Simulation summary

Calculations on Pt2CuAl6 [P-3m1, trigonal] with PET-OMAD-S (machine-learned potential) yield a bulk modulus B of 110 GPa.